DFT results

Crystal, System, Theory, Remark, Share of N in the valence band edge, Share of O in the valence band edge, Share of Sc in the valence band edge, Share of Sc in the conduction band edge, Share of O in the conduction band edge, Share of Mg in the conduction band edge
rock-salt MgO with 2 Sc on Mg sites and 2 N on O sites in a 16-formula-unit supercell, "lowest arrangement found, stress-free, space group Fmmm", r²SCAN+rVV10, not checked against measurements, 0.59, 0.28, 0.09, 0.78, 0.09, 0.07